Calculated properties

gaseous Ni(OH)(dmap), name: (1-dimethylamino-2-propoxo)(hydroxo)nickel
functional: ωB97X-D3(BJ)
Hirshfeld atomic charge of Ni: 0.36 e
OH group charge (Hirshfeld): -0.30 e
Hirshfeld charge on the 1-dimethylamino-2-propoxo ligand: -0.05 e
Hirshfeld atomic spin population of nickel: 1.64
Hirshfeld spin density on the hydroxide ligand: 0.12
Hirshfeld spin population on the 1-dimethylamino-2-propoxo ligand: 0.25